Simulation summary

## InGa4N3As2 (R3m)
HSE06 results
density of states within about 0.2 eV of the Fermi energy: 0.080 states/eV per atom

## CsZnInF6 (P312)
r2SCAN+SOC results
CBM effective mass: 0.61 m₀

## LaIrSiP (P4/nmm)
optB88-vdW results
density of states within about 0.2 eV of the Fermi energy: 0.352 states/eV per atom

## GaAl₃N₃P (Amm2)
PBEsol results
mean atomic volume: 12.7 Å3/atom

## MoTiCN (P2/m)
r2SCAN results
mean atomic volume: 9.9 Å3/atom

## rubidium indium oxide RbInO₂ (R3m)
PET-OMAD-S+D3(BJ) (machine-learned potential) results
bulk modulus K: 96 GPa

## Nb-Ni-Pt compound NbNiPt₂ (Pmmn)
PBEsol results
ΘD (elastic): 349.1 K

## cesium magnesium antimonide CsMg₄Sb₃ (P4/mmm)
r2SCAN results
mean atomic volume: 32.4 Å3/atom